First-principles data

Formula; Space group; System; Method; Remark; Result
TaC; Fm-3m, No. 225; free-standing [100] nanowire (d = 0.44 nm), 6 atoms/cell, cell formula Ta3C3; PBEsol on rescaled r2SCAN geometries; -; DOS at EF 0.443 states/(eV atom)
one In atom on free-standing monolayer 1H-WSe2 with two neighbouring empty Se columns; -; -; RPBE on r2SCAN+rVV10 geometries; the same calculation in r2SCAN+rVV10 missed its lab check; ΔE at the most stable site, relative to an adatom on the defect-free sheet -1.31 eV
hydroxylated wurtzite ZnO(10-10), with 3.0 terminal OH, 3.0 bridging OH and 3.0 H2O per nm²; -; "C atom (in C9H21O3Ti; bonded to H, O and 2 C; one of 3 alike) of the adsorbed product of the step O-H* + Ti(OiPr)4 → O-Ti(OiPr)3* + iPrOH, coverage 0.75 per nm²"; r2SCAN on r2SCAN+rVV10 geometries; the product may have lower forms; "initial-state Bader charge of C (no core hole) 0.54 e; Bader charge on C in the core-hole state, including the charge of the hole -0.54 e; Bader electrons gained by the adsorbate upon core-hole creation (overestimates the charge transfer) 0.12; spread of initial-state C 1s binding-energy shifts over like sites (maximum minus minimum) 0.29 eV"
TaBr adsorbed on I-precovered (2.9 nm⁻²) Al-terminated Al3Ta(110); -; surface cell area 1.4 nm²; rev-vdW-DF2; "this method missed its lab check on clean surfaces; an adsorbed state may be short-lived"; "ΔEf (vs. Ta(s), HBr(g), H2(g)) -0.80 eV; E_ads − E_ads(clean surface), positive if weaker -0.56 eV"
the first transition state in the aqueous cleavage of the Si-N bond of Si(SiH3)3-NHSiH3 (a cluster model of silicon-rich nitride) by HF with H3O⁺; -; "3 further explicit waters, etchant at 1 mol/L, its parts already together, associative path; at this point: Si-F forms and 2 H transfers"; ωB97M-V/SMD//B3LYP-D4; -; "WBI(Si–N_leaving) 0.57; intrinsic atomic orbital partial charge on the central silicon atom 0.33 e; IAO-derived partial atomic charge on the N being displaced -0.93 e; Wiberg bond index of the forming Si–F bond 0.12"
α-quartz SiO2; P3221, No. 154; Mg-Na pair (Mg_Si–Na_i), ground-state configuration in each charge state; r2SCAN meta-GGA; "the supercell may bias an open shell's anisotropy; depends on the cell's size; not checked against measurements"; "dE_f/dε for biaxial strain in the (001) plane, tension positive, q = 0 -170 meV/%; rate of change of the formation energy with uniaxial-stress tensile strain along [100], q = 0, lowest value over orientations -126 meV/%; rate of change of the formation energy with uniaxial-stress tensile strain along [100], q = 0, highest value over orientations -30 meV/%"
non-crystalline In-Ga oxide of metal composition In:Ga = 1:1; -; "O atom (bonded to 3 In and 1 Ga; 2.42 Å from the defect) at interstitial H (charge -1; as H on metal; nearest metals Ga at 1.6 Å, In at 2.0 Å, Ga at 2.7 Å, In at 2.7 Å and Ga at 3.3 Å)"; r2SCAN meta-GGA; "not checked against measurements; a learned potential made the glass; usually not the lowest form at this charge; without the cell's charged background, about 0.2 eV higher per unit of positive charge; with the core hole its sign may differ"; "O 1s binding energy shift in the initial-state approximation, relative to the O mean in the pristine film 0.16 eV; change in the atom's initial-state O 1s binding energy on introducing the defect -0.22 eV"
TiB2; P6/mmm, No. 191; vanadium impurity atoms dissolved, chemical-potential range limited by precipitation of the pure elements or by vacancies forming spontaneously, without other compounds as competing phases; PBEsol on r2SCAN geometries; "not checked against measurements; may not be converged with the cell's size; this route is in doubt"; "activation energy for interstitial diffusion at equilibrium under Ti-rich conditions, referenced to the most stable site 9.59 eV; activation energy for interstitial diffusion at equilibrium under B-rich conditions, referenced to the most stable site 12.98 eV"
non-crystalline In2O3; -; "O atom (bonded to 4 In; 3.36 Å from the defect) at interstitial H (charge -1; as a hydroxyl; nearest metals In at 2.5 Å, In at 2.6 Å, In at 2.7 Å, In at 2.9 Å and In at 3.0 Å)"; r2SCAN meta-GGA; "not checked against measurements; a learned potential made the glass; it may ionize in a larger cell; metals trap two of the electrons, and in HSE06 such forms are almost never as stable as charge +1; without the cell's charged background, about 0.2 eV higher per unit of positive charge; with the core hole its sign may differ"; "O 1s binding energy shift in the initial-state approximation, relative to the O mean in the pristine film 0.00 eV; change in the atom's initial-state O 1s binding energy on introducing the defect -0.02 eV"
hydroxylated α-Al2O3(0001) surface with 15.3 bridging OH groups per nm²; -; "band of the C-O stretch of CO bonded to Ru (the higher in wavenumber of 2 such; one mode per cell) at the reacting site after the step Ru(chd)(CO)3 → Ru(chd)(CO)2* + CO (chd = 1,3-cyclohexadiene), cell area 1.4 nm²"; r2SCAN+rVV10; "not checked against measurements; the product may have lower forms"; infrared intensity per cell for polarization perpendicular to the surface 0.7 km/mol
non-crystalline In-Zn oxide of metal composition In:Zn = 1:2; -; "O atom (bonded to 1 In and 3 Zn; 3.09 Å from the defect) at an O vacancy (charge 0; the missing O was bonded to 3 In and 2 Zn; nearest metals Zn at 1.6 Å, In at 1.9 Å, In at 2.4 Å, Zn at 2.4 Å and In at 2.7 Å)"; LAK on r2SCAN geometries; "such values missed their lab check; a learned potential made the glass; includes a lasting rearrangement of the glass"; ¹⁷O QCC (C_Q) -1.75 MHz
abstraction Al(C2H5)3(g) + O(g) → Al(C2H4)(C2H5)2(g) + OH(g); -; -; PW6B95-D3(BJ)//ωB97X-D3(BJ); -; enthalpy of reaction at 298 K -77.9 kJ mol⁻¹